AM05 gives trigonal GaIn$_{2}$Sb$_{3}$ [P3m1, No. 156] (remark: doubtful: it includes the strain energy of another functional's geometry) a ΔH$_{f}$ of -0.08 eV per atom.
PBE gives a neutral Zr vacancy defect in tetragonal NbZrO$_{4}$ [P-4m2, No. 115] (24-site supercell) a mean radial shift ⟨Δr⟩ of the defect's first neighbours (negative if inward) of 0.337 angstrom and a maximum host-atom displacement of 0.351 angstrom.
LDA predicts that the (001) facet of rocksalt AlN (thickness t = 6.1 Å) has a valence band maximum below the vacuum level of 5.06 eV. In experiments on AlN (P63mc), the ionisation energy is 9.5 eV (air-exposed epitaxial film, unchanged after sputter and anneal, synchrotron ARUPS).
PBE predicts that a Cd atom occupying an Au lattice site in hexagonal SnAuLi [P6$_{3}$/mmc, No. 194] (16.7% Cd-doped) has a density of states within about 0.4 eV of the Fermi energy of 0.283 states/eV per atom.
PBE predicts that a Li atom occupying a Zn lattice site in monoclinic ZnMg$_{2}$O$_{3}$ [C2/c, No. 15] (1/6 substitution) has a lattice constant a of 5.250 angstrom, a b lattice parameter of 9.005 angstrom, a length of lattice vector c of 5.252 angstrom, an average bond length at the dopant site (6 nearest neighbors) of 2.187 angstrom and a volume change per atom of -0.942 %.
r2SCAN gives the (001) facet of β-Li$_{2}$SO$_{4}$ [P2$_{1}$/c, No. 14] (thickness t = 7.9 Å) a mean NN distance of 1.595 angstrom, an extent of the slab's atomic coordinates along the surface normal of 7.170 angstrom and a shortest nearest-neighbor distance of 1.460 angstrom.
r2SCAN predicts that the (001) facet of NaCl-type SrO (thickness t = 7.8 Å) (remark: doubtful: it includes the strain energy of another functional's geometry) has an E$_{surf}$ of 0.64 J/m^2.
LDA gives the (10-10) facet of hexagonal TaGeC$_{2}$ [P6$_{3}$mc, No. 186] (thickness t = 5.6 Å) a density of states within about 0.2 eV of the Fermi energy of 0.247 states/eV per atom.
PBEsol gives a sheet of BiSb$_{3}$Se$_{2}$Te$_{4}$ a lattice constant a of 4.183 angstrom, a b lattice parameter of 7.257 angstrom, a mean NN distance of 2.969 angstrom, a distance between the outermost atomic planes of 7.091 angstrom and a mean nearest-neighbour (NN) distance of tellurium for a coordination number of 3 of 2.981 angstrom.
LDA predicts that a sheet of GeCrTe$_{3}$ has an electron affinity (EA) of 4.95 eV.
MS2 gives tetragonal RhAl$_{2}$ [P4/mmm, No. 123] a density of states within about 0.4 eV of the Fermi energy of 0.379 states/eV per atom.
r2SCAN predicts that a sheet of Ti$_{2}$ZrSe$_{6}$ has a highest Γ-point phonon frequency of the simulation cell of 292.9 cm-1.